Calculated properties

With r2SCAN+rVV10, we obtain for Mo (110) deposited on MoO2 (010) a work of separation of 3.25 J/m^2, a work of adhesion (limited to the metal's work of cohesion) of 3.25 J/m^2, a contact angle of 92 deg and an interfacial distance of 1.38 angstrom. With r2SCAN+rVV10, we obtain for Nb (110) deposited on MgF2 (101) (remark: this method failed a lab check: a work of adhesion's change between two substrates) a work of separation of 0.85 J/m^2, a work of adhesion (limited to the metal's work of cohesion) of 0.85 J/m^2 and a contact angle of 131 deg. With r2SCAN+rVV10, we obtain for TiO2 (112) (I41/amd) on a WO3 (001) (P4/nmm) substrate a work of separation of 1.14 J/m^2, a d_min (film–substrate) of 1.98 angstrom and a dipole potential step across the interface of 0.43 eV. Calculations on PtSn (10-10) (P63/mmc) on a La2O3 (0001) (P-3m1) substrate with r2SCAN+rVV10 (remark: this method failed a lab check: work of separation) yield a work of separation of 0.69 J/m^2. With r2SCAN+rVV10, we obtain for GeSe (100) (Pnma) on a CuInO2 (11-20) (R-3m) substrate a work of separation of 0.83 J/m^2, a d_min (film–substrate) of 1.96 angstrom and a dipole potential step across the interface of 0.23 eV. Calculations on P4/mbm Nb3Si2(100) on P63/mmc Ru(0001) with r2SCAN+rVV10 yield a work of separation of 4.38 J/m^2, a d_min (film–substrate) of 2.30 angstrom and a Φ(Nb3Si2) − Φ(Ru) of -1.74 eV. With r2SCAN+rVV10, we obtain for Rh2P (111) (Fm-3m) on a TmIn3 (111) (Pm-3m) substrate a work of separation of 2.41 J/m^2, a d_min (film–substrate) of 2.63 angstrom and a Φ(Rh2P) − Φ(TmIn3) of 0.52 eV. Calculations on LiPb (01-12) (R-3m) on a Ti3InN (110) (Pm-3m) substrate with r2SCAN+rVV10 yield a work of separation of 2.42 J/m^2, a d_min (film–substrate) of 2.89 angstrom and a Φ(LiPb) − Φ(Ti3InN) of 0.19 eV. Calculations on Ta3AlC2 (0001) (P63/mmc) on a La4Ti3O12 (0001) (R-3) substrate with r2SCAN+rVV10 (remark: this method failed a lab check: work of separation) yield a work of separation of 2.24 J/m^2. With r2SCAN+rVV10, we obtain for P-4m2 HgCdTe2(001) [zincblende (100)] on P4/nmm CaHI(001) a work of separation of 0.19 J/m^2, a d_min (film–substrate) of 3.75 angstrom and a dipole potential step across the interface of 0.09 eV. With r2SCAN+rVV10, we obtain for Pm-3m CoAl(110) on F-43m TiCoSb(110) (remark: this method failed a lab check: work of separation) a work of separation of 4.19 J/m^2. Calculations on TmMg (100) (Pm-3m) on a SrCeN2 (10-14) (R-3m) substrate with r2SCAN+rVV10 (remark: this method failed a lab check: work of separation) yield a work of separation of 2.34 J/m^2.